| formula | space group | theory | remark | energy of mixing from Fe3Ge and Mo3Ge in the Pm-3n structure [meV/atom] |
|---|---|---|---|---|
| Fe3Mo3Ge2 | R32, #155 | r2SCAN+rVV10 | doubtful: it includes the strain energy of another functional's geometry | 244.9 |